{"compound": "orthorhombic RuIr", "space_group": "Pmmn", "method": "r2SCAN meta-GGA", "interband ε2 (0.5 eV)": 82, "interband ε2 (0.75 eV)": 51, "interband ε2 (1 eV)": 36, "interband ε2 (1.25 eV)": 43, "interband ε2 (1.5 eV)": 41, "interband ε2 (2 eV)": 40}
{"compound": "orthorhombic CaAu", "space_group": "Cmcm", "method": "r2SCAN meta-GGA", "interband ε2 (0.5 eV)": 27, "interband ε2 (0.75 eV)": 36, "interband ε2 (1 eV)": 28, "interband ε2 (1.25 eV)": 18, "interband ε2 (1.5 eV)": 12, "interband ε2 (2 eV)": 6.0}
{"compound": "Ca2RhZn3", "space_group": "R-3m", "method": "r2SCAN meta-GGA", "interband ε2 (0.5 eV)": 82, "interband ε2 (0.75 eV)": 46, "interband ε2 (1 eV)": 29, "interband ε2 (1.25 eV)": 28, "interband ε2 (1.5 eV)": 21, "interband ε2 (2 eV)": 13}
{"compound": "LaAsSe", "space_group": "Pnma", "method": "r2SCAN+rVV10", "interband ε2 (3 eV)": 9.2, "interband ε2 (5 eV)": 11}
{"compound": "Zr6CoGe2", "space_group": "P-62m", "method": "r2SCAN meta-GGA", "interband ε2 (3 eV)": 12, "interband ε2 (5 eV)": 11}
{"compound": "tetragonal La2Pt4ZnSb3", "space_group": "P-4m2", "method": "r2SCAN meta-GGA", "interband ε2 (0.5 eV)": 75, "interband ε2 (0.75 eV)": 31, "interband ε2 (1 eV)": 18, "interband ε2 (1.25 eV)": 16, "interband ε2 (1.5 eV)": 13, "interband ε2 (2 eV)": 15}
{"compound": "tetragonal Au4Zn5", "space_group": "I4/mmm", "method": "r2SCAN meta-GGA", "interband ε2 (3 eV)": 6.9, "interband ε2 (5 eV)": 4.2}
{"compound": "orthorhombic TiIr6Zn5", "space_group": "Cmmm", "method": "r2SCAN meta-GGA", "interband ε2 (0.5 eV)": 60, "interband ε2 (0.75 eV)": 32, "interband ε2 (1 eV)": 16, "interband ε2 (1.25 eV)": 13, "interband ε2 (1.5 eV)": 12, "interband ε2 (2 eV)": 15}
{"compound": "orthorhombic Sc3Sb2Te", "space_group": "Immm", "method": "r2SCAN+rVV10", "interband ε2 (3 eV)": 13, "interband ε2 (5 eV)": 7.4}
{"compound": "AgZn6Al3", "space_group": "P-3m1", "method": "r2SCAN meta-GGA", "interband ε2 (0.5 eV)": 98, "interband ε2 (0.75 eV)": 92, "interband ε2 (1 eV)": 77, "interband ε2 (1.25 eV)": 62, "interband ε2 (1.5 eV)": 51, "interband ε2 (2 eV)": 24}
{"compound": "tetragonal BaAg2GaSn", "space_group": "P4/nmm", "method": "r2SCAN meta-GGA", "interband ε2 (0.5 eV)": 37, "interband ε2 (0.75 eV)": 46, "interband ε2 (1 eV)": 43, "interband ε2 (1.25 eV)": 27, "interband ε2 (1.5 eV)": 21, "interband ε2 (2 eV)": 14}
{"compound": "LaTc2C2", "space_group": "Fddd", "method": "r2SCAN meta-GGA", "interband ε2 (0.5 eV)": 48, "interband ε2 (0.75 eV)": 26, "interband ε2 (1 eV)": 29, "interband ε2 (1.25 eV)": 28, "interband ε2 (1.5 eV)": 24, "interband ε2 (2 eV)": 21}
{"compound": "tetragonal ZrRu4Zn2Ge", "space_group": "P4/mmm", "method": "r2SCAN meta-GGA", "interband ε2 (3 eV)": 19, "interband ε2 (5 eV)": 11}
{"compound": "tetragonal Y2AuAl2", "space_group": "P4/mbm", "method": "r2SCAN meta-GGA", "interband ε2 (3 eV)": 10, "interband ε2 (5 eV)": 8.9}
{"compound": "orthorhombic La3Sb2Te", "space_group": "Immm", "method": "r2SCAN+rVV10", "interband ε2 (3 eV)": 9.9, "interband ε2 (5 eV)": 8.8}
{"compound": "monoclinic Cu5Au2Zn5", "space_group": "C2/m", "method": "r2SCAN meta-GGA", "interband ε2 (3 eV)": 10, "interband ε2 (5 eV)": 5.0}
{"compound": "monoclinic Sc2Pt2Ga3Si", "space_group": "Cm", "method": "r2SCAN meta-GGA", "interband ε2 (3 eV)": 15, "interband ε2 (5 eV)": 9.5}
{"compound": "Au4In2Sn", "space_group": "R-3m", "method": "r2SCAN meta-GGA", "interband ε2 (0.5 eV)": 186, "interband ε2 (0.75 eV)": 93, "interband ε2 (1 eV)": 58, "interband ε2 (1.25 eV)": 36, "interband ε2 (1.5 eV)": 33, "interband ε2 (2 eV)": 15}
{"compound": "tetragonal Ba2Rh3InSn4", "space_group": "P-4m2", "method": "r2SCAN meta-GGA", "interband ε2 (0.5 eV)": 68, "interband ε2 (0.75 eV)": 37, "interband ε2 (1 eV)": 30, "interband ε2 (1.25 eV)": 23, "interband ε2 (1.5 eV)": 15, "interband ε2 (2 eV)": 15}
{"compound": "orthorhombic ordered Hf0.5Zr0.5Rh", "space_group": "Amm2", "method": "r2SCAN meta-GGA", "interband ε2 (3 eV)": 15, "interband ε2 (5 eV)": 13}
{"compound": "cubic BaPtGe", "space_group": "P2_13", "method": "r2SCAN meta-GGA", "interband ε2 (3 eV)": 11, "interband ε2 (5 eV)": 5.7}
{"compound": "TiRhPtAl", "space_group": "I-4m2", "method": "r2SCAN meta-GGA", "interband ε2 (3 eV)": 24, "interband ε2 (5 eV)": 8.6}
{"compound": "Ca2Pt3Ge", "space_group": "R-3m", "method": "r2SCAN meta-GGA", "interband ε2 (3 eV)": 7.8, "interband ε2 (5 eV)": 5.3}
{"compound": "orthorhombic LaPtSi2", "space_group": "Cmcm", "method": "r2SCAN meta-GGA", "interband ε2 (0.5 eV)": 47, "interband ε2 (0.75 eV)": 38, "interband ε2 (1 eV)": 24, "interband ε2 (1.25 eV)": 19, "interband ε2 (1.5 eV)": 14, "interband ε2 (2 eV)": 16}
{"compound": "monoclinic Au2InSb", "space_group": "Pm", "method": "r2SCAN meta-GGA", "interband ε2 (0.5 eV)": 76, "interband ε2 (0.75 eV)": 74, "interband ε2 (1 eV)": 62, "interband ε2 (1.25 eV)": 44, "interband ε2 (1.5 eV)": 42, "interband ε2 (2 eV)": 19}
{"compound": "CaRu2Zn2C", "space_group": "P4/mmm", "method": "r2SCAN meta-GGA", "interband ε2 (0.5 eV)": 65, "interband ε2 (0.75 eV)": 40, "interband ε2 (1 eV)": 26, "interband ε2 (1.25 eV)": 14, "interband ε2 (1.5 eV)": 7.5, "interband ε2 (2 eV)": 16}
{"compound": "orthorhombic CuAu2Al2", "space_group": "Pmmn", "method": "r2SCAN meta-GGA", "interband ε2 (3 eV)": 11, "interband ε2 (5 eV)": 5.3}
{"compound": "tetragonal ScHf2Al2", "space_group": "P4/mbm", "method": "r2SCAN meta-GGA", "interband ε2 (0.5 eV)": 45, "interband ε2 (0.75 eV)": 29, "interband ε2 (1 eV)": 25, "interband ε2 (1.25 eV)": 26, "interband ε2 (1.5 eV)": 19, "interband ε2 (2 eV)": 12}
{"compound": "CaPt3Si", "space_group": "I4mm", "method": "r2SCAN meta-GGA", "interband ε2 (3 eV)": 12, "interband ε2 (5 eV)": 5.5}
{"compound": "tetragonal Sr2RhPtN", "space_group": "P4/mmm", "method": "r2SCAN meta-GGA", "interband ε2 (0.5 eV)": 46, "interband ε2 (0.75 eV)": 22, "interband ε2 (1 eV)": 21, "interband ε2 (1.25 eV)": 18, "interband ε2 (1.5 eV)": 15, "interband ε2 (2 eV)": 12}
{"compound": "orthorhombic ErAlGe", "space_group": "Cmcm", "method": "r2SCAN meta-GGA", "interband ε2 (3 eV)": 19, "interband ε2 (5 eV)": 11}
{"compound": "orthorhombic Li3Au3Zn2", "space_group": "Immm", "method": "r2SCAN meta-GGA", "interband ε2 (0.5 eV)": 57, "interband ε2 (0.75 eV)": 68, "interband ε2 (1 eV)": 53, "interband ε2 (1.25 eV)": 31, "interband ε2 (1.5 eV)": 19, "interband ε2 (2 eV)": 12}